DFT results

Formula, Space group, Method, Result
monoclinic Ga2PtBr8, C2/m, HSE06, theoretical minimum vertical gap between the valence and conduction bands 3.31 eV; theoretical fundamental gap including spin–orbit effects 3.13 eV; theoretical minimum vertical band gap in the presence of SOC 3.14 eV
triclinic C7H4CuN4O3, P-1, r²SCAN+rVV10, hole band mass in a direction inclined at 7° to [001] 2.9 m0; hole effective mass at 9 degrees from the crystallographic a direction 4.7 m0; hole effective mass at 9° from the normal to the ac plane 14 m0
C2H8N4O6Zn, P-1, r²SCAN+rVV10, C24 6.6 GPa; C25 -2.5 GPa; C26 5.8 GPa; C34 13.8 GPa; C35 -4.9 GPa; C36 9.0 GPa
trigonal AlPdKF6, P312, r²SCAN shifted to the HSE06 gap, photon energy hν at the 1 per micron onset of direct absorption 4.27 eV; theoretical optical absorption onset relative to Eg 0.06 eV; photon energy hν at the 10 per micron onset of direct absorption 6.45 eV; direct contribution to the absorption coefficient at 589 nm 0.00 per μm; theoretical maximum power conversion efficiency of a 0.5 μm thick solar cell from direct absorption 0.0 %
tetragonal Al5Zn, P4/mmm, r2SCAN, unscreened Drude plasma energy 11.09 eV; lowest principal unscreened plasma frequency 10.39 eV; lowest-energy plasmon 15.82 eV; −ε1/ε2 at 633 nm 0.97; solar absorptance αs (opaque) 11 %; T_vis of a 10 nm film 7 %
rhombohedral Bi6SeO12, R-3, r2SCAN, rigidity modulus 17.6 GPa; tensile modulus 48.9 GPa; transverse contraction ratio 0.39; density 8.81 g cm⁻³; incompressibility K 72.1 GPa; elastic anisotropy (universal index) 13
tetragonal CeCsF6, P42/m, r2SCAN, effective density of states in the valence band at 300 K 5e+20 cm^-3; splitting between the top valence band and the next same-spin band 0.00 eV; depth of the opposite-spin valence-band top below the VBM 0.02 eV
CsRbSiTeSeS, C2/m, r²SCAN+rVV10, conduction-band density-of-states effective mass 1.3 m0; electron effective density of states (Nc) at 300 K 3.5e+19 cm^-3; energy separation to the next conduction band 0.40 eV; effective mass of holes 1.4 m0; density of states effective mass of holes 1.4 m0; effective density of states in the valence band at 300 K 4e+19 cm^-3
rhombohedral IrCaO3, R-3, r2SCAN, average Bader charge of Ca 1.59 e; average Bader charge of Ir 1.72 e; average Bader charge of O -1.10 e
C8H8ClNO6, P-1, r²SCAN+rVV10, me* (13° from a*) 1.4 m0; effective electron mass along a direction 9° from [010] 5.1 m0
hexagonal GaSc4SiN2, P-6m2, r2SCAN, volume-specific absorption cross-section σ_abs/V of a small sphere in H₂O (400–700 nm) 22 μm²/μm³; volume-specific absorption cross-section σ_abs/V of a small sphere in H₂O (700–1350 nm) 4.8 μm²/μm³
Cs2TlCl3, R-3c, r²SCAN+rVV10 shifted to the HSE06 gap, zero-frequency electronic refractive index 1.75; electronic part of the relative permittivity (εel) 3.05; refractive index n (λ = 589 nm) 1.79; optical anisotropy Δn in the long-wavelength limit 0.040; birefringence (λ = 589 nm) 0.045; Abbe coefficient 27
hexagonal ZnBaGeO4, P63, r2SCAN, conduction-band density-of-states effective mass 0.39 m0; electron effective density of states (Nc) at 300 K 6.2e+18 cm^-3; energy separation to the next conduction band 1.81 eV; effective mass of holes 9.2 m0; density of states effective mass of holes 8.5 m0; effective density of states in the valence band at 300 K 6.2e+20 cm^-3
hexagonal Nb3YS6, P63/mcm, r2SCAN, splitting of the top two valence bands 0.17 eV
Sr2GaBr, P21/m, r²SCAN+rVV10, solar absorptance αs (opaque) 59 %; T_vis of a 10 nm film 42 %; width of the hyperbolic frequency range 0.00 eV; mean imaginary part of the interband dielectric function from 800 to 2500 nm 14
Na2U2HfSe6, C2/m, r²SCAN+rVV10, Na-site Vzz -0.21 ×10²¹ V/m²; asymmetry parameter of the electric field gradient at Na 0.08; magnitude of e²qQ/h at the Na site 0.519 MHz; highest zero-field quadrupole resonance frequency of the Na nuclei 0.260 MHz; Hf-site Vzz -5.21 ×10²¹ V/m²; asymmetry parameter of the electric field gradient at Hf 0.57